Calculated properties

We ran DFT-r2SCAN on Cu on Sn's site in rutile SnO2 in P42/mnm (charge -1, 2 unpaired electrons) and found that its Cu-O bond length (2 nearest O atoms) is 2.02 angstrom, its k_stretch(Cu–O) for the 2 nearest O atoms is 2.6 eV/Å², its distance from Cu to each of its 3rd to 6th closest O neighbors is 2.03 angstrom and its Cu–O bond-stretching force constant k (3rd–6th closest O atoms) is 2.9 eV/Å².